DFT results

crystal; symmetry; case; theory; remark; result; measured
ordered Ga0.5In0.5N; I-42d; -; PBEsol; -; hole effective mass m_h* harmonically averaged over directions 0.165 m₀; -
boron nitride; P-6m2; -; r2SCAN+rVV10; doubtful; hole effective mass m_h* harmonically averaged over directions 0.932 m₀; -
cubic cesium silver antimony chloride; -; +3.6% (111) biaxial strain, out-of-plane dimension fixed; r2SCAN; -; "hole effective mass m_h* harmonically averaged over directions 0.472 m₀; E_strained − E_unstrained 13.05 meV/atom; average of the two in-plane principal stresses (tension taken as positive) 1.884 GPa"; -
ordered Mg0.75Zn0.25O; Pm-3m; under biaxial strain of -1% in the (001) plane; PBEsol; doubtful; hole effective mass m_h* harmonically averaged over directions 0.901 m₀; -
ordered In0.5Al0.5N; P3m1; -; revTPSS; -; hole effective mass m_h* harmonically averaged over directions 0.318 m₀; -
B3 aluminum arsenide; -; -; LDA; -; hole effective mass m_h* harmonically averaged over directions 0.223 m₀; -
NaO3Br; R3m; -; r2SCAN; -; hole effective mass m_h* harmonically averaged over directions 0.971 m₀; -
K3P; Fm-3m; -; PBEsol; doubtful; hole effective mass m_h* harmonically averaged over directions 1.141 m₀; -
sphalerite-type cadmium selenide; -; under biaxial strain of -0.5% in the (001) plane; PBEsol; -; "hole effective mass m_h* harmonically averaged over directions 0.131 m₀; Hill-averaged shear modulus G_H 15.27 GPa; Young's modulus (Voigt–Reuss–Hill average) 41.71 GPa; E_strained − E_unstrained 0.232 meV/atom; average of the two in-plane principal stresses (tension taken as positive) -0.233 GPa"; "CdSe (F-43m): Young's modulus = 53 GPa (film, on GaSb (211)B substrate, nanoindentation); unstrained CdSe (P63mc): hole mass = 0.6 m_e, shear modulus = 15.3 GPa"
Zr2N2S; P-3m1; +1% biaxial strain in the (0001) plane; mBJ; -; hole effective mass m_h* harmonically averaged over directions 0.516 m₀; -
rock-salt lithium chloride; -; -; r2SCAN; doubtful; hole effective mass m_h* harmonically averaged over directions 1.175 m₀; -
beryllium zinc sulfide (BeZn2S3); P3m1; +3% (10-10) biaxial strain, out-of-plane dimension fixed; GLLB-SC; -; hole effective mass m_h* harmonically averaged over directions 0.501 m₀; -